compound & symmetry & functional & remark & top optical phonon [cm-1] \\
\hline
Ba₂CuZn & R3m & SevenNet-l3i5 (machine-learned potential) & without LO-TO splitting & 161 \\
Sr2Ca2Pb2P2BiSb & Cm & r2SCAN & without LO-TO splitting & 244 \\